Simulation summary

We ran HSE06@PBE on MgHg2Te3 (space group I-4m2) and found that its calculated lowest direct bandgap is 0.839 eV.

We ran r2SCAN+rVV10 on the (100) surface of AgCuAl (space group Imm2) (9.1 Å film) and found that its E_vac − EF is 4.3 eV.

When YScAl2O6 (space group R3) is calculated with MACE-MPA-0+D3(BJ) (machine-learned potential), the E_form is -3.4 eV per atom.

We ran DFT-PBEsol on a (100) slab of TaNbAsP (space group Imm2) (10.1 Å film) and found that its γ_surf is 2.7 J/m².